Computed values

formula & symmetry & case & method & calculated band-gap energy [eV] \\
\hline
C20H17N3O3 & P1 & at 1.5 GPa & mTASK & 3.86 \\